In-Ga-Zn oxide (amorphous, 3:1:2 metal atomic ratio), hydroxyl's H at interstitial H (charge +1) by LAK on r2SCAN geometries (remark: such values missed their lab check, which had only other elements; a learned potential made the glass; some sites aren't minima in HSE06; some sites include a lasting rearrangement of the glass) => size of the quadrupole coupling C_Q of ²H (mean over the 5 sites where its O is bonded to 3 In) 0.247 MHz
(0001)-oriented wurtzite GaN between short-circuited niobium-terminated NbN(111) electrodes, single-domain model, film thickness of 8 cation planes, NbN (rock salt) epitaxially strained to the film by r2SCAN+rVV10 (remark: this method missed its lab check; an interface reacted; a band edge is near the Fermi level in r2SCAN+rVV10, so carriers may spill into the film; includes any change in the interface's bonding) => ferroelectric modulation of the electron barrier height (polarisation away from minus towards the electrode) 0.46 eV, n-type SBH difference between polarization states (away from minus toward the electrode, scaled to large film thickness) 0.47 eV, eff. screening length 0.016 Å
clean C54 TiSi2(001) surface, surface Ti atom (bonded to 7 Si, and to Cl and Al of the adsorbate; level with the adsorbate-free surface's top heavy atom) beside intact adsorbed AlCl3, adsorbate coverage of 0.64 per nm² by RPBE ΔSCF on r2SCAN+rVV10 geometries (remark: its lab check passed, but had no case like this; the thin slab distorts; the surface is metastable, as it has a lower form; at best metastable, as a reacted form is lower; a bond of the surface opens) => EB(Ti 2p3/2) − EB(substrate Ti 2p3/2) 0.58 eV
C (Fd-3m), in tension along [110], other stresses relaxed by r2SCAN meta-GGA (remark: past the first instability in r2SCAN) => volume change at 20% tensile strain 17.4 %, volume change at 22.5% tensile strain 19.5 %, volume change at 25% tensile strain 21.7 %, volume change at 27.5% tensile strain 23.8 %, volume change at 30% tensile strain 25.8 %
diamond cubic Si, antimony-carbon pair (Sb_Si–C_i), charge +1, Cs symmetry, local vibrational mode: the highest of 3 by r2SCAN meta-GGA => fractional contribution of the defect's carbon atom to the kinetic energy of the mode 0.81, fractional contribution to the mode kinetic energy from a Si neighbour 1.77 Å away from the C of the defect 0.11, fractional contribution to the mode kinetic energy from a Si neighbour 1.81 Å away from the C of the defect 0.05, fractional contribution to the mode kinetic energy from a Si neighbour 1.73 Å away from the C of the defect 0.03, angular deviation from ⟨111⟩ of the motion of the carbon atom in the defect 11 °
a free-standing (001) film of 6 cation layers cut from tetragonal (P42/nmc) Hf0.5Zr0.5O2, indexed on a 3.6 × 3.6 × 5.2 Å cell, Hf and Zr in alternate planes, with 1 H2O taken up on each face per 26 Å² cell by r2SCAN+rVV10 (remark: not checked against measurements; the film left that phase as it relaxed, and what it became depends on the search; sensitive to the arrangement of H) => magnitude of the vacuum-level offset between the two faces 0.20 eV
MoBr* → Mo* + Br* on Si-terminated Mo5Si3(110) by RPBE//rev-vdW-DF2 (remark: this method puts whole depositions too far uphill) => reaction energy relative to isolated adsorbed species, without coadsorbate interactions 0.45 eV
gaseous W(CO)5(N2)⁻, doublet, in loosely held pieces, anion of: pentacarbonyl(dinitrogen)tungsten by ωB97X-D3(BJ) => ZPE 1.263 eV
gas-phase dissociation MoMe(CO)3⁻ → Mo(CO)3⁻ + CH3 by ωB97M-V//ωB97X-D3(BJ) (remark: not checked against measurements; unsure, as CCSD(T) disagrees) => E_diss at 0 K 3.33 eV
the gas-phase dissociative electron attachment e⁻ + IrClBr3 → IrBr3 + Cl⁻ by ωB97M-V//ωB97X-D3(BJ) (remark: not checked against measurements; a ground state's spin is unsure) => thermodynamic energy threshold E_thr at 0 K -1.37 eV
amorphous In-Ga oxide (In:Ga = 1:2), O atom (bonded to 2 In and 1 Ga; 3.27 Å from the defect) at an O vacancy (charge 0; the missing O was bonded to 1 In and 2 Ga; nearest metals Ga at 1.6 Å, Ga at 1.8 Å, In at 2.2 Å, Ga at 3.2 Å and Ga at 3.5 Å) by r2SCAN meta-GGA (remark: not checked against measurements; a learned potential made the glass; with the core hole its sign may differ) => ΔEB(O 1s, initial state) with respect to the pristine-film O average 0.19 eV, initial-state chemical shift of the O 1s XPS binding energy from the same atom's defect-free value 0.06 eV
gas-phase dissociative ionization e⁻ + IrCp(CO)(PMe3) → IrCp(CO) + PMe3⁺ + 2 e⁻ by ωB97M-V//ωB97X-D3(BJ) (remark: not checked against measurements; a ground state's spin is unsure) => thermodynamic energy threshold E_thr at 0 K 10.88 eV
Ti substituting for Al at the Σ3 (112)[1-10] symmetric tilt grain boundary in CsCl-type NiAl, one solute atom per 0.80 nm² by r2SCAN meta-GGA (remark: not checked against measurements) => segregation energy at the most stable site, relative to a substitutional site in bulk NiAl (negative = favorable segregation) -0.06 eV
clean (110) surface of tungsten, reaction Ru(PhEt)(Et-chd) → Ru(PhEt)* + Et-chd* (Ru(PhEt)(Et-chd) = (1-ethyl-1,4-cyclohexadiene)(ethylbenzene)ruthenium), 1.13 nm² slab cell, gas phase at 10 Pa by transition-state theory on rev-vdW-DF2//r2SCAN+rVV10 (remark: this method missed its lab check on sticking probabilities; crowded by its periodic images; from a constrained structure, not a true saddle; the adsorbed molecule has a nearly broken bond; with estimated vibrations) => log10 of the forward rate constant from the adsorbed state (s⁻¹) at 250 °C 6.6
CH3CHCHC adsorbed on the Si-terminated CoSi2(111) surface by r2SCAN+rVV10//rev-vdW-DF2 (remark: the same calculation in rev-vdW-DF2 missed its lab check) => formation energy ΔEf with respect to gaseous CH4 and H2 4.53 eV
Co (P63/mmc), cleavage through a sheet of Cu on Co sites in the (0001) plane, 4.78 Cu per nm² or 1 per 4 primitive cells of the plane, neutral cell, cut between atomic planes 1.98 Å apart by DFT (PBEsol) => rigid-body separation energy E_sep at a crack opening of 0.25 Å 0.421 J/m², rigid-body separation energy E_sep at a crack opening of 0.45 Å 1.058 J/m², rigid-body separation energy E_sep at a crack opening of 0.53 Å 1.335 J/m², rigid-body separation energy E_sep at a crack opening of 0.65 Å 1.748 J/m², rigid-body separation energy E_sep at a crack opening of 0.9 Å 2.540 J/m², rigid-body separation energy E_sep at a crack opening of 1.4 Å 3.681 J/m²
Cu_i in amorphous TeO2, +1 charge state, Fermi level at the middle of the gap, averaged over supercells using the most stable site in each by PBEsol on r2SCAN geometries (remark: not checked against measurements; a learned potential made the glass) => dissolution energy relative to bulk Cu 0.40 eV, incorporation energy relative to an isolated Cu atom -3.67 eV
gas-phase ion-pair formation e⁻ + Ti(allyl)Cl3 → TiCl3⁻ + allyl⁺ + e⁻ by PBE0-D3(BJ)//ωB97X-D3(BJ) (remark: not checked against measurements) => thermodynamic energy threshold E_thr at 0 K 7.87 eV
H2O_ads + Cl_ads → HCl_ads + OH_ads over PtSi(011) with Si termination (cell axes b < a < c) by harmonic transition-state theory on optB88-vdW//rev-vdW-DF2 (remark: the same calculation in rev-vdW-DF2 missed its lab check on barriers; a lower minimum lies just before the saddle) => log10 of the forward rate constant in s⁻¹ at 200 °C, per site at unit coverages 10.6, log10 of the forward rate constant in s⁻¹ at 300 °C, per site at unit coverages 10.9, log10 of the forward rate constant in s⁻¹ at 400 °C, per site at unit coverages 11.1
amorphous Si3N4 with 4.3 NH2 and 4.3 NH per nm², reaction N-H* + MoO2Cl2 → N-MoO2Cl* + HCl at a full inhibitor layer of hexafluoroacetylacetone (enol) (bound by Hhfac + NH2* → C5HO2F6* + NH3; 1.7 per nm²), 1.16 nm² cell by r2SCAN+rVV10 (remark: not checked against measurements; its edge-sharing tetrahedra may be unusually reactive; one patch of a glass that a learned potential made; the slab has a lower form) => apparent barrier (transition state vs. separated reactants) 0.47 eV, activation barrier from the adsorbed state 0.95 eV, E(adsorbed products) − E(separated reactants) 0.14 eV, reaction energy including product desorption, relative to the separated reactants 0.40 eV
Cl in place of Si at the WSi2(110) (tetragonal) / TaN(0001) (WC-type, Ta-terminated) coincidence interface, one solute atom per 0.71 nm², with TaN strained 3.1% and 2.3% to fit a 4:9 surface-cell match at 0.2° rotation by RPBE (remark: not checked against measurements; an idealized interface, with no sites tried inside the TaN) => segregation energy at the most stable site, relative to a substitutional site in bulk WSi2 (negative = favorable segregation) -1.38 eV
CH3CH(CH3)NCHCNC(CH2)CH3 adsorbed on Ni(111) by rev-vdW-DF2 => shortest adsorbate-to-substrate C–Ni bond distance 1.87 Å, shortest adsorbate-to-substrate N–Ni bond distance 1.91 Å, length of the longest C-C bond within the adsorbed species 1.53 Å, longest C-N bond length in the adsorbate 1.50 Å
(100) surface of β-ZrF4 with one ZrF4 unit added, reaction Zr* + 4 F* + 2 Hhfac(g) → ZrF2(hfac)2(g) + 2 HF(g) at the added Zr atom (originally bonded to 6 F), A = 1.54 nm² per surface cell by ωB97M-V//r2SCAN+rVV10 (remark: r2SCAN+rVV10 missed its lab check on which materials etch) => overall reaction energy, normalised to the number of atoms removed 1.53 eV
O vacancy with added N near the interface of SiO2 on Si3N4, a-Si3N4 side of interface 1, d = 0.2 Å by HISS (remark: one site in one model; the defect moves or rebonds away from this site; not checked against measurements) => energy gain on capture of a free N atom (positive if bound) without change of the charge state +1 5.55 eV, Eb(N) at EF = EV of a-Si3N4 (vs. free N atom, Eb > 0 means bound) 4.78 eV
rhombohedral perovskite LaAlO3, vacancy-hydrogen pair (V_O–H_i), charge +1, C2 symmetry, local vibrational mode: the 3rd highest of 3 by RPBE at r2SCAN's lattice (remark: the H fills the vacancy) => harmonic vibrational frequency (80-site supercell, single k-point) 927 cm-1
gaseous Ru2(C5H4Me)2(CO)4, from the crystal with space group P21/c, 2 formula units per primitive cell by rev-vdW-DF2 => dipole moment magnitude 0.00 D, mean distance between bonded ruthenium and carbon atoms 2.172 Å, mean bridged Ru-Ru distance 2.736 Å
α-cristobalite SiO2(101) surface with 4.9 single silanol groups per nm², C atom (in a molecule with no bond to the surface; bonded to 2 H, C and S) of intact adsorbed BuSH, adsorbate coverage of 0.61 per nm² by r2SCAN ΔSCF on r2SCAN+rVV10 geometries (remark: not checked against measurements) => core-level C 1s binding-energy shift (relative to C bonded to 2 H, C and S in gaseous BuSH) -0.29 eV, initial-state part of the C 1s shift (relative to C bonded to 2 H, C and S in gaseous BuSH) 0.45 eV, final-state (screening) part of the C 1s shift (relative to C bonded to 2 H, C and S in gaseous BuSH) -0.74 eV
CH3CCH2* → CH2CCH2* + H* on the Mo/N-terminated β-Mo2N(001) surface by harmonic transition-state theory on rev-vdW-DF2 (remark: this method missed its lab check on barriers) => base-10 logarithm of the forward reaction rate constant in s⁻¹ at 200 °C 11.4, base-10 logarithm of the forward reaction rate constant in s⁻¹ at 300 °C 11.7, base-10 logarithm of the forward reaction rate constant in s⁻¹ at 400 °C 12.0, log10 of the reverse rate constant in s⁻¹ at 300 °C, per site at unit coverages 6.7
gas-phase dissociative ionization e⁻ + ZnMe(SiCl3) → ZnMe⁺ + SiCl3 + 2 e⁻ by PBE0-D3(BJ)//ωB97X-D3(BJ) (remark: not checked against measurements) => thermodynamic energy threshold E_thr at 0 K 10.30 eV
In-Ga-Zn oxide (amorphous, 5:1:3 metal atomic ratio), O atom (bonded to 3 In and 1 Zn at 2.07 to 2.24 Å), pristine, quenched model 3 by r2SCAN meta-GGA (remark: such values missed their lab check; a learned potential made the glass) => ¹⁷O quadrupolar coupling constant C_Q -0.96 MHz, quadrupole asymmetry parameter η 0.72
a free-standing (010) film of 5 cation layers cut from antipolar orthorhombic (Pbca) ZrO2, indexed on a 10.1 × 5.3 × 5.1 Å cell, bare by r2SCAN+rVV10 (remark: not checked against measurements) => cation interlayer distance d_1,2, counted from the surface and averaged over the two sides of the slab 2.522 Å, cation interlayer distance d_2,3, counted from the surface and averaged over the two sides of the slab 2.649 Å
the gas-phase dissociative ionization e⁻ + tmeda → (CH3)2NCH2CH2N(CH2)CH3⁺ + H + 2 e⁻, parent molecule: tetramethylethylenediamine by r2SCAN-D4//ωB97X-D3(BJ) => thermodynamic energy threshold E_thr at 0 K 8.88 eV